DFT results

Bi4Sb2Te5Se in P3m1, biaxially strained by +3% in the (0001) plane by SevenNet-0+D3(BJ) (machine-learned potential) => E_strained − E_unstrained 6.972 meV/atom, half-trace of the in-plane stress tensor (compression negative) 1.130 GPa
Ge7Si in P3m1, -0.5% biaxial strain in the (0001) plane by PBE => E_strained − E_unstrained 0.476 meV/atom, half-trace of the in-plane stress tensor (compression negative) -0.802 GPa
Ga3B3N5As in Cm, under uniaxial strain of +2.4% in the [100] direction by SevenNet-l3i5+D3(BJ) (machine-learned potential) => E_strained − E_unstrained 1.612 meV/atom, uniaxial stress (+ tensile, − compressive) 1.921 GPa
Ba2Mn2Sb2O in P63/mmc, biaxially strained by -1% in the (0001) plane by MACE-MPA-0 (machine-learned potential) => E_strained − E_unstrained 1.422 meV/atom, half-trace of the in-plane stress tensor (compression negative) -0.794 GPa
magnesium zinc oxide (MgZnO2) in P-6m2, biaxially strained by -1.5% in the (10-10) plane, cell otherwise fixed by rigid-ion Morse (force field) => E_strained − E_unstrained 5.116 meV/atom, half-trace of the in-plane stress tensor (compression negative) -5.155 GPa
GaSb-I, biaxially strained by -4.5% in the (111) plane, cell otherwise fixed by PBE => E_strained − E_unstrained 49.83 meV/atom, half-trace of the in-plane stress tensor (compression negative) -6.451 GPa
MoNbAg2Al4 intermetallic in Pmm2, biaxially strained by -1.6% in the (100) plane by PET-MAD-S 1.6 (machine-learned potential) => E_strained − E_unstrained 5.520 meV/atom, half-trace of the in-plane stress tensor (compression negative) -3.623 GPa
Ta5NbC2N4 in Cm, under uniaxial strain of +1.5% in the [001] direction by PET-OMat-S (machine-learned potential) => E_strained − E_unstrained 3.127 meV/atom, uniaxial stress (+ tensile, − compressive) 5.709 GPa
Sn3Si5 in Cmm2, -1% uniaxial strain along [100] by LDA => E_strained − E_unstrained 0.902 meV/atom, uniaxial stress (+ tensile, − compressive) -1.189 GPa
lutetium gold germanide (LuAuGe) in P63mc, under uniaxial strain of +1.5% in the [11-20] direction by PBEsol+D3(BJ) => E_strained − E_unstrained 1.634 meV/atom, uniaxial stress (+ tensile, − compressive) 1.980 GPa
Bi2Ru2O7 in Fd-3m, -1.5% biaxial strain in the (110) plane by r2SCAN => E_strained − E_unstrained 6.890 meV/atom, half-trace of the in-plane stress tensor (compression negative) -5.756 GPa
W2MoTe2SSe3, isolated sheet, ε_biax = -1.5% in plane by Stillinger-Weber (force field) => E_strained − E_unstrained 6.056 meV/atom, mean in-plane 2D stress (positive = tensile) -2.062 N/m
titanium tungsten oxide (TiWO5) in Amm2, biaxially strained by +1.2% in the (001) plane by PET-OMat-S (machine-learned potential) => E_strained − E_unstrained 5.833 meV/atom, half-trace of the in-plane stress tensor (compression negative) 5.679 GPa
niobium chromium nitride (Nb3CrN4) in Imm2, biaxially strained by -1.5% in the (010) plane, cell otherwise fixed by RPBE (remark: doubtful: it includes the strain energy of another functional's geometry) => E_strained − E_unstrained 39.32 meV/atom
BiFe2AlO6 in R3, -1.6% biaxial strain in the (0001) plane by PET-OMat-S (machine-learned potential) => E_strained − E_unstrained 6.073 meV/atom, half-trace of the in-plane stress tensor (compression negative) -5.358 GPa
magnesium zinc oxide (MgZn3O4) in Cm, biaxially strained by +2.4% in the (100) plane by MACE-MPA-0 (machine-learned potential) => E_strained − E_unstrained 8.598 meV/atom, half-trace of the in-plane stress tensor (compression negative) 4.450 GPa
MgAu2Al intermetallic in P63/mmc, under uniaxial strain of -2% in the [0001] direction by MACE-MPA-0 (machine-learned potential) => E_strained − E_unstrained 2.325 meV/atom, uniaxial stress (+ tensile, − compressive) -2.151 GPa
ScInN2 in P4/mmm, +1% uniaxial strain along [110], other dimensions held by LDA => E_strained − E_unstrained 1.275 meV/atom, uniaxial stress (+ tensile, − compressive) 3.421 GPa
low quartz (SiO2), biaxially strained by -3% in the (0001) plane, cell otherwise fixed by revPBE => E_strained − E_unstrained 5.795 meV/atom, half-trace of the in-plane stress tensor (compression negative) -2.502 GPa
argutite (GeO2), under uniaxial strain of +1% in the [100] direction by LDA => E_strained − E_unstrained 0.446 meV/atom, uniaxial stress (+ tensile, − compressive) 1.669 GPa
scandium indium nitride (Sc3InN4) in R-3m, biaxially strained by +0.8% in the (0001) plane by PET-MAD-S 1.6 (machine-learned potential) => E_strained − E_unstrained 2.107 meV/atom, half-trace of the in-plane stress tensor (compression negative) 3.587 GPa
TiNbGeSi3 in C2, under uniaxial strain of +0.5% in the [100] direction by r2SCAN (remark: doubtful: it includes the strain energy of another functional's geometry) => E_strained − E_unstrained -0.561 meV/atom
TiMoRu2 in P4/mmm, +2% uniaxial strain along [001] by PET-OMAD-S (machine-learned potential) => E_strained − E_unstrained 3.634 meV/atom, uniaxial stress (+ tensile, − compressive) 4.040 GPa
titanium ruthenium iridium oxide (TiRu2IrO8) in P2/m, under uniaxial strain of +1.6% in the [100] direction by PBEsol (remark: doubtful: it includes the strain energy of another functional's geometry) => E_strained − E_unstrained 2.657 meV/atom
Ge3Sb2Se3Te3 in C2/m, biaxially strained by +1.6% in the (001) plane by MACE-MPA-0 (machine-learned potential) => E_strained − E_unstrained 3.735 meV/atom, half-trace of the in-plane stress tensor (compression negative) 1.316 GPa
MnP-type NiSi in Pnma, -3% biaxial strain in the (001) plane, other dimensions held by PBE (remark: doubtful) => E_strained − E_unstrained 30.77 meV/atom
cesium rubidium chloride (CsRbCl2) in P-3m1, biaxially strained by +3% in the (0001) plane, cell otherwise fixed by vdW-DF-cx => E_strained − E_unstrained 6.981 meV/atom, half-trace of the in-plane stress tensor (compression negative) 0.919 GPa
rhombohedral LaAlO3 in R-3c, under uniaxial strain of +0.75% in the [11-20] direction by PBEsol => E_strained − E_unstrained 0.323 meV/atom, uniaxial stress (+ tensile, − compressive) 1.826 GPa
WC-type NbN in P-6m2, +1.5% biaxial strain in the (11-20) plane by SevenNet-l3i5 (machine-learned potential) => E_strained − E_unstrained 10.81 meV/atom, half-trace of the in-plane stress tensor (compression negative) 10.29 GPa
Ge2CO2, isolated sheet, ε_biax = +1.5% in plane by PBEsol => E_strained − E_unstrained 4.367 meV/atom, mean in-plane 2D stress (positive = tensile) 2.574 N/m
BaSiO3 in Amm2, biaxially strained by +1% in the (001) plane by PBEsol => E_strained − E_unstrained 1.842 meV/atom, half-trace of the in-plane stress tensor (compression negative) 2.435 GPa
YLuSi2O7 in C2, under uniaxial strain of +1.6% in the [001] direction by PET-MAD-S 1.6 (machine-learned potential) => E_strained − E_unstrained 1.268 meV/atom, uniaxial stress (+ tensile, − compressive) 2.013 GPa